DFT results

a (101̄0)-oriented Y₃IrAu₂In₃ surface in No. 189 (19.8 Å thick film) was studied in PBEsol, where its E_vac − EF equals 3.54 eV.